Simulation summary

[HSE06+D3] trigonal InGa2TeSe2 (space group No. 156), at 1.5 gigapascals: calculated smallest direct gap = 0.909 eV
[r2SCAN meta-GGA] HfAgGe2 (space group P4/nmm): elastic constant C33 = 159.2 GPa, elastic constant C44 = 66.28 GPa, Poisson's ratio (Hill average) = 0.275, longitudinal speed of sound in a polycrystal = 4.490 km/s, transverse speed of sound in a polycrystal = 2.502 km/s, elastic Debye temperature = 318.1 K
[DFT (PBEsol)] tetragonal FeIr4AgGa2 (space group No. 123): density = 15.87 g/cm³, mean distance to the nearest neighbour = 2.605 Å, lattice constant a = 4.225 Å, lattice constant c = 6.286 Å, mean distance from the Ir site to its 14 nearest neighbours = 2.808 Å
[PET-MAD-S 1.6 (machine-learned potential)] rhombohedral Sc2InSe (space group No. 160): volume = 23 Å³ per atom